DFT results

Compound & Symmetry & System & Theory & Result \\
\hline
In3Ag9Tm4 & Pm-3m & - & PBE & density 9.95 g/cm³; energy above competing phases 15 meV/atom; states at Fermi level 0.39 per eV per atom \\
SrTcO3 & Pm-3m & j: 0.2, double counting: following, kelvin: 600 & PBEsol+DMFT at 600 K with J = 0.2 eV, paramagnetic & paramagnet's gap by DMFT 0.0 eV; mass enhancement by DMFT 1.5; electronic heat capacity coefficient γ by DMFT, per formula unit 12.9 mJ/(mol K²); paramagnet's largest lasting local moment along one axis by DMFT 0.6 μB; largest instantaneous local moment along one axis by DMFT 1.68 μB \\
Rb2SiF6 & P-3m1 & - & HSE06 & volume 15.8 Å³ per atom \\
TaHf2LuO8 & C2 & - & r2SCAN & formation energy -3.61 eV per atom \\
NaLaAs2 & P21/m & - & HSE06 & magnetic moment 0.00 μB per atom \\
CrAsO4 & I41md & - & r²SCAN+U+rVV10 & largest atomic moment 2.34 μB; magnetisation 0.00 T; lead of parallel spins over the best other order -13 meV per magnetic atom \\
SbAsF6 & R3m & - & r²SCAN+D4 & volume 16.8 Å³ per atom \\
matlockite-type BaClF & P4/nmm & - & DD-r²SCANH with spin-orbit coupling & excess of the least direct gap over the band gap by DD-r2SCANH 0.00 eV \\
LaCoGe3 & I4mm & - & r2SCAN & magnetic moment 0.00 μB per atom \\
GaFe4N5 & I-4 & - & r2SCAN & formation energy -0.20 eV per atom \\
Co2F6·3H2O & Cm & - & r²SCAN+rVV10 & largest atomic moment 3.03 μB; magnetisation 0.00 T; lead of parallel spins over the best other order -261 meV per magnetic atom \\
SiS2OF6 & P1 & - & r²SCAN+rVV10 & formation energy -2.20 eV per atom \\
PtMnF6 & R-3 & - & r²SCAN+U & calculated least direct gap 2.31 eV \\
GaPtFe6 & P4/mmm & - & r2SCAN & density 9.83 g/cm³; energy above competing phases 65 meV/atom; cohesive energy 4.68 eV/atom; states at Fermi level 0.58 per eV per atom \\
Cm3O3(BO3) & C2/m & - & HSE06 & calculated band gap 4.65 eV \\
ThFr2Br6 & Fm-3m & - & r²SCAN+rVV10 & formation energy -2.06 eV per atom \\
CrVH & P4/nmm & - & PBE & bulk modulus 211 GPa \\
Li7Si2 & P-3m1 & - & PBE & formation energy -0.24 eV per atom \\
In2Co & Fddd & - & PBE & shear modulus 28.9 GPa; Young's modulus 78 GPa \\
CrKH3 & Pm-3m & - & r2SCAN & magnetic moment 0.80 μB per atom \\
Mo6Os2Rb2O27 & P-3 & - & r²SCAN+U & calculated least direct gap 2.65 eV \\
PbLi2F6 & P-31m & - & r²SCAN+rVV10 & formation energy -2.67 eV per atom \\
RbKCuBr4 & P21 & - & r²SCAN+rVV10 & density 3.72 g/cm³; energy above competing phases 49 meV/atom; cohesive energy 2.97 eV/atom \\
MoLiCl4 & P2/c & - & r²SCAN+rVV10 & formation energy -1.51 eV per atom \\